Calculated properties

PBE+D3 run on Li2ZnGeO4 (space group C2/m) finished: direction-averaged hole mass mh (harmonic mean) = 1.394 m₀
PW91 run on BaCdOSe (space group Pm) finished: direction-averaged hole mass mh (harmonic mean) = 0.494 m₀
optB88-vdW run on Mo2SSe3 (space group Cm), sheet, 1 layer finished: direction-averaged hole mass mh (harmonic mean) = 0.666 m₀
PBEsol run on TiSnGeSiO8 (space group P1) (remark: doubtful: two programs disagree under PBEsol) finished: direction-averaged hole mass mh (harmonic mean) = 3.520 m₀, Poisson's ratio (Hill) = 0.073
PBEsol run on rhombohedral perovskite CsGeI3 finished: direction-averaged hole mass mh (harmonic mean) = 0.086 m₀
r2SCAN run on ordered Mg0.25Cd0.75O (space group P3m1) finished: direction-averaged hole mass mh (harmonic mean) = 0.471 m₀
LDA run on RbAlHf2S5O (space group Amm2) finished: direction-averaged hole mass mh (harmonic mean) = 0.783 m₀
r2SCAN run on Ta5NbO15 (space group P1) finished: direction-averaged hole mass mh (harmonic mean) = 2.223 m₀, energy of mixing ΔE_mix (reference states: Ta2O5 and Nb2O5, both in space group Cm) = 2.062 meV per atom
RPBE run on ordered Ta0.5Nb0.5N (space group Pc) finished: direction-averaged hole mass mh (harmonic mean) = 0.180 m₀, energy of mixing ΔE_mix (reference states: NbN and TaN, both in space group I41md) = -3.651 meV per atom
r2SCAN run on ScInGe2O7 (space group C2) finished: direction-averaged hole mass mh (harmonic mean) = 1.592 m₀
PBEsol+D3(BJ) run on ordered K0.5Na0.5InTe2 (space group I422) finished: direction-averaged hole mass mh (harmonic mean) = 0.537 m₀
PBE+D3(BJ) run on BiSbS3 (space group Cm) finished: direction-averaged hole mass mh (harmonic mean) = 0.786 m₀
optB86b-vdW run on ordered Bi2S1.5Te1.5 (space group Cm) finished: direction-averaged hole mass mh (harmonic mean) = 0.313 m₀
PBEsol run on Na4Ni2AlGaF14 (space group C2/m) (remark: not the ground state; doubtful) finished: direction-averaged hole mass mh (harmonic mean) = 7.654 m₀
PBEsol run on KRbZrF6 (space group P-3m1) (remark: doubtful) finished: direction-averaged hole mass mh (harmonic mean) = 7.829 m₀
PBE run on Sc4InN5 (space group I4/m) finished: direction-averaged hole mass mh (harmonic mean) = 0.449 m₀